First-principles data

KAlO2 (potassium aluminate) [P6_3/mmc]
functional: AM05
mean electronic relative permittivity: 3.254
long-wavelength refractive index (mean over directions): 1.804
birefringence (extraordinary less ordinary index): 0.030
expt.: KAlO2 (cubic, Fd-3m): refractive index = 1.603 (single crystal, at 589 nm)

MgLa2ZrO6 [R-3], on the lattice of MgLa2TiO6
functional: MACE-MPA-0 (machine-learned potential)
lowest optical phonon at the zone centre (negative if imaginary): -52.32 cm⁻¹

K2LiYI6 [Fm-3m]
functional: DSH
computed band gap: 5.34 eV

MoCuAl [I4mm]
functional: HSE06
computed band gap: 0.00 eV

BaZrAsPO8 [Cm], -2.4% biaxial strain in the (001) plane
functional: EV93
mean electronic relative permittivity: 3.102
long-wavelength refractive index (mean over directions): 1.761

Ti3VC2Si2 [P3m1]
functional: MS1
density of states within about 0.2 eV of the Fermi level: 0.543 states/eV per atom

rhombohedral BTO, +1.6% biaxial strain in the (11-20) plane
functional: rigid-ion Morse (force field)
remark: doubtful
energy relative to the unstrained cell: 6.843 meV/atom
mean in-plane stress, positive in tension: 5.221 GPa

LaAlSn2 [P-3m1]
functional: LDA
density of states within about 0.2 eV of the Fermi level: 0.433 states/eV per atom

ordered Si0.3Ge0.7 [R3m], +2% biaxial strain in the (0001) plane
functional: GFN1-xTB (tight binding)
remark: doubtful: the gap is so narrow that the bands may be crossed or inverted
computed smallest direct gap: 0.100 eV

Cd3Ga3Sb3SeS2 [Cm]
functional: MACE-MPA-0 (machine-learned potential)
bulk modulus: 46 GPa

Ti2AlC [R-3m]
functional: PBEsol
resistivity times mean free path, ρλ (in the basal plane): 12.88 10⁻¹⁶ Ω m²
resistivity times mean free path, ρλ (along c): 58.75 10⁻¹⁶ Ω m²

As2ZrO5 [Cmc21]
functional: PBEsol
mean electron mass: 1.03 electron masses

ScHf3Nb2 [P-62m], on the lattice of ScHf3Zr2
functional: PBEsol
resistivity times mean free path, ρλ (along c): 16.97 10⁻¹⁶ Ω m²

TaZnGaGe [I-4m2]
functional: HSE06
computed band gap: 0.00 eV

Au3Cu [Pm-3m], +2% biaxial strain in the (110) plane
functional: EAM (force field)
remark: without LO-TO splitting
top optical phonon: 176 cm⁻¹

Hf3Cu [P4/mmm], on the lattice of Hf3Pd
functional: PET-OMat-S (machine-learned potential)
lowest optical phonon at the zone centre (negative if imaginary): 84.41 cm⁻¹

SnGe8Pb3 [Pmm2], at 1 GPa
functional: HLE17
density of states within about 0.4 eV of the Fermi level: 0.140 states/eV per atom

LaCo2In2B [P4/mmm]
functional: PET-OMat-S (machine-learned potential)
volume: 17.6 Å³ per atom

ThOsH6 [R-3m], at 2 GPa
functional: r2SCAN
static permittivity: 42.5

ordered Mg0.75Zn0.25Se [P-43m]
functional: PET-OMAD-S (machine-learned potential)
energy of formation: -1.07 eV per atom

NaO3 (sodium ozonide) [P2_1], +1% uniaxial strain along [001]
functional: PBEsol
remark: without LO-TO splitting
top optical phonon: 1066 cm⁻¹

wolframite-type GaTaO4 [P2/c], +2.4% biaxial strain in the (001) plane, other dimensions held
functional: PBEsol
lowest optical phonon at the zone centre (negative if imaginary): 104.3 cm⁻¹

NiPSe [Pmn2_1]
functional: HISS
computed band gap: 0.00 eV

Ge2Sn3S4Se6 [P3m1]
functional: HSE06+D3(BJ)
computed smallest direct gap: 1.128 eV
hole mass (harmonic mean over directions): 0.505 m_e